[r2SCAN meta-GGA] amorphous In-Ga-Zn oxide (In:Ga:Zn = 1:1:4), Zn atom (bonded to 4 O; 3.70 Å from the defect) at an O vacancy holding two H (charge +2; as one H on metal and a hydroxyl; the missing O was bonded to 1 In, 1 Ga and 2 Zn; nearest metals Ga at 1.9 Å, Zn at 2.0 Å, In at 2.6 Å, Ga at 3.3 Å and Zn at 3.5 Å) (remark: not checked against measurements; a learned potential made the glass; the structure isn't a minimum in HSE06; without the cell's charged background, about 0.2 eV higher per unit of positive charge; with the core hole its sign may differ): initial-state ΔBE(Zn 1s) vs. the Zn mean in the defect-free film = 0.24 eV, Zn 1s binding energy shift without final-state effects, relative to the same atom in the absence of the defect = 0.24 eV
[HSE06 ΔSCF on r²SCAN+rVV10 geometries] bare Si(111), with adatoms and rest atoms (2×2), Cl atom (in Cl3Si; bonded to Si; one of 3 alike) of reacted SiCl4 (split into Cl3Si (on Si) and Cl (on Si)), coverage 0.65 per nm² (remark: its lab check passed, but had no case like this; the real surface's full reconstruction is left out; other products may be lower): Cl 2p3/2 BE (vs. E_vac of the adsorbate-free surface, one-point calibration to experiment) = 204.58 eV
[r²SCAN+rVV10] wurtzite ZnO(10-10) fluorinated to 11.9 F nm⁻², etch step HBr(g) → Br (on 2 Zn) + H (on 1 O), with the surface's O-Zn formed, and F-Zn and O-Zn parted (HBr splitting its H-Br bond, starting over Zn and O), 1.34 nm² cell (remark: not checked against measurements; no saddle was found; the barrier from the intact adsorbed state is unknown; the surface is metastable, as it has a lower form): activation energy relative to the start of the reaction path = 0.00 eV
[PBEsol on HSE06 geometries] ordered Hf0.5Zr0.5O2 (space group Pc, monoclinic), Ga-Si pair (GaHf–SiHf), polar orthorhombic phase, Hf and Zr in alternate (001) planes, charge 0, spin 1/2, about C1 symmetry, nucleus: Hf with 7 O at 2.10 to 2.27 Å, 3.61 Å from the atom with the most spin (remark: a lower, rearranged state exists; the isotropic part lacks core polarization): A_iso(¹⁷⁷Hf) = -9.27 MHz, ¹⁷⁷Hf dipolar HFC A_dip (A∥ = A_iso + 2A_dip) = 0.32 MHz
[ωB97M-V/SMD//B3LYP-D4] first transition state in the aqueous cleavage of the Si-Si bond of SiHF-Si on an edge of a ten-atom cage cut from silicon and capped with H, as on a (100) face (a cluster model of silicon) by HF2⁻ with NH4⁺, 3 further explicit waters, etchant at 1 mol/L, its parts already together, associative path; at this point: Si-F forms and H transfer: Si(central)–Si(leaving) Wiberg index = 0.96, central Si atomic charge (IAO) = 0.76 e, IAO charge on the leaving Si = 0.00 e, WBI of the forming Si–F bond = 0.19
[HSE06 on r²SCAN geometries] a-Ga-Zn-O (cation ratio Ga:Zn = 1:2), O atom (bonded to 2 Ga and 2 Zn; 3.05 Å from the defect) at an O vacancy (charge 0; the missing O was bonded to 1 Ga and 2 Zn; nearest metals Ga at 1.5 Å, Zn at 1.5 Å, Zn at 2.1 Å, Ga at 3.2 Å and Zn at 3.4 Å) (remark: such values missed their lab check; a learned potential made the glass; the sign means little, as η is near 1): nuclear quadrupole coupling constant C_Q of ¹⁷O = 4.62 MHz
[optB88-vdW//rev-vdW-DF2] SiH3CH3 adsorbed on the CH3-precovered Si-terminated NbSi2(10-12) surface (7.8 CH3/nm²), 1.53 nm² cell (remark: the same calculation in rev-vdW-DF2 missed its lab check on clean surfaces; the surface itself rearranges; may include a further rebuilding of the surface; it binds differently on the clean surface): coverage-induced change in adsorption energy from the clean surface (positive if weaker) = 0.31 eV
[r2SCAN meta-GGA] interstitial hydrogen in amorphous indium gallium zinc oxide (In:Ga:Zn = 10:1:1), mean over samples, Fermi level at the conduction band minimum, against ½H2 (remark: a learned potential made the glass; the activation energy is too high, to judge by measurements): sum of the lowest formation energy and the long-range migration barrier, charge +1 = -0.41 eV